{"compound": "orthorhombic ordered Sn₀.₅Ge₀.₅O₂", "space_group": "Cmmm", "system": "uniaxially strained by +2.4% along [010]", "method": "PBE+D3", "strain energy [meV atom⁻¹]": 6.585, "uniaxial tensile stress (negative in compression) [GPa]": 7.572}
{"compound": "FeCo2Ni4Au", "space_group": "Pmm2", "system": "-1% biaxial strain in the (100) plane", "method": "MACE-MPA-0 (machine-learned potential)", "strain energy [meV atom⁻¹]": 1.914, "⟨σ∥⟩ (tension positive) [GPa]": -2.614}
{"compound": "Zn3STe2", "space_group": "C222", "system": "+2.4% biaxial strain in the (001) plane", "method": "MACE-MPA-0 (machine-learned potential)", "strain energy [meV atom⁻¹]": 5.540, "⟨σ∥⟩ (tension positive) [GPa]": 1.386}
{"compound": "monoclinic ordered Cd₀.₆Hg₀.₄S₀.₄Te₀.₆", "space_group": "Cm", "system": "+3% equibiaxial strain in (001)", "method": "DFT-LDA", "strain energy [meV atom⁻¹]": 7.575, "⟨σ∥⟩ (tension positive) [GPa]": 1.359}
{"compound": "cubic barium titanium oxide", "space_group": "Pm3̄m", "system": "uniaxially strained by +0.5% along [110]", "method": "vdW-DF-C09", "strain energy [meV atom⁻¹]": 0.303, "uniaxial tensile stress (negative in compression) [GPa]": 1.516}
{"compound": "GeBi₂Te₄", "system": "2D sheet, +3% in-plane biaxial strain", "method": "DFT-LDA", "strain energy [meV atom⁻¹]": 13.71, "mean in-plane stress (σxx + σyy)/2 (negative in compression) [N/m]": 3.079}
{"compound": "rhombohedral B₂NP", "space_group": "R3m", "system": "-1% equibiaxial strain in (0001)", "method": "DFT-LDA", "strain energy [meV atom⁻¹]": 3.060, "⟨σ∥⟩ (tension positive) [GPa]": -5.401}
{"compound": "trigonal In₂SSe₂", "space_group": "P3̄m1", "system": "-1% equibiaxial strain in (0001)", "method": "DFT-LDA", "strain energy [meV atom⁻¹]": 1.597, "⟨σ∥⟩ (tension positive) [GPa]": -1.076}